Calculated properties

crystal & space group & system & theory & electronic density of states near the Fermi level (within about 0.4 eV) [states/eV per atom] \\
\hline
Cu2HgGeS2Te2 & Fmm2 & zinc-for-copper substitution (ZnCu), 1 in 8 & HSE06 hybrid DFT & 0.121 \\
BaMg2Ag2Ga2 & R-3m & - & r2SCAN meta-GGA & 0.508 \\
TiMo3S6Se2 & Pmm2 & - & HSE06+D3(BJ) & 0.216 \\
Sr2PdSn3 & Fmmm & Pt substituting for Pd, 1 in 4 & rSCAN & 0.414 \\
Hf3Rh2NiGa3 & P31m & neutral Ga-on-Hf antisite, 27-atom cell & optB86b-vdW & 0.505 \\
NbWS3Se & P3m1 & phosphorus-for-selenium substitution (PSe) (site 1 of 2), 25% P & r²SCAN+rVV10 & 0.463 \\
NbMoSe4 & - & neutral vacant niobium site (VNb) in a sheet, 36-atom cell & DFT (PBEsol) & 0.522 \\
La2RuN3 & Immm & - & DFT (PBEsol) & 0.665 \\